Calculated properties

At the r²SCAN with a full core hole level, an O atom (neighbours Ga at 1.89 Å (which has 6 O), In at 2.11 Å (5 O), In at 2.26 Å (4 O); 2.88 Å from the defect) at an O vacancy (charge 0; the missing O was bonded to 2 In and 1 Ga; nearest metals Ga at 1.7 Å, In at 1.9 Å, In at 2.7 Å, In at 3.5 Å and In at 3.6 Å) in amorphous InGaZnO$_4$ (convolved with a 1 eV broadening function, energies calibrated on the observed peak of ZnO) (remark: not checked against measurements; a learned potential made the glass) shows an O K-edge absorption cross section at the 1st of 3 peaks of 0.44 Mb, an O K-edge XAS peak cross-section (peak 2 of 3) of 1.12 Mb and an O K-edge NEXAFS cross section at the 3rd of 3 maxima of 0.78 Mb.